ZrSnSi2Se6 in P312, no. 149 | r2SCAN+rVV10 | formation energy -0.76 eV per atom
CdGa3SiP5 in C2221, no. 20 | DFT-r2SCAN | formation energy -0.41 eV per atom
Rh3Ir5Sb8Se6S2 in R3, no. 146 | DFT-r2SCAN | formation energy -0.58 eV per atom
Li2CuH4 in I4/mmm | DFT-r2SCAN | formation energy -0.15 eV per atom